Computed values

[DD-PBE0 on HSE06 geometries] m-hafnium dioxide, strontium-sulfur pair (SrHf–SO), charge -1, spin 1/2, on the O site with 3 Hf at a mean 2.08 Å, about C1 symmetry, nucleus: O with 3 Hf at 2.07 to 2.20 Å and 1 Sr at 2.42 Å, 3.02 Å from the atom with the most spin (remark: this charge is never the stable one): isotropic ¹⁷O hyperfine constant A_iso = -8.61 MHz, electron–nuclear dipolar coupling constant T for ¹⁷O (A∥ = A_iso + 2T) = -4.08 MHz, electric quadrupole interaction constant eQV_zz/h of O-17 = 0.94 MHz, spin density integrated over the atom's Voronoi cell = 0.028 electrons